DFT results

Task: estimate the r2SCAN result for a neutral Ba-site vacancy in hexagonal BaAlGe (No. 187) (μ_Ba at the Ba-rich limit).
Answer: formation energy without structural relaxation 2.81 eV

Q: What does r2SCAN with HSE06 band edges give for the O self-interstitial in monoclinic SrAl$_2$GeO$_6$ (No. 15)?
A: The zero-phonon line (ZPL) for hole capture at q = -1 is 3.07 eV, the E$_{rel}$ (h⁺ capture at q = -1) is 2.46 eV, the ⟨ħω⟩ (h⁺ capture, initial q = -1) is 26 meV, the lower bound on the Huang–Rhys factor S for hole capture in charge state -1 is 93.5 and the classical NMP hole-capture barrier (initial charge state -1) is 0.04 eV.

Task: estimate the HSE06 result for La on Zr's site next to Ta on Zr's site in monoclinic ZrO2 (P21/c) (remark: shallow levels aren't counted).
Answer: most negative thermodynamically stable charge state -1 e

Task: estimate the r2SCAN result for the (101) surface of Ba2Rh3IrGe4 (P-4m2) (ending in half a plane of Ba over RhIr and, on the other side, ending in half a plane of Ba over 2 Rh).
Answer: average surface energy 1.30 J/m² and mean tensile surface stress averaged over in-plane directions 0.5 N/m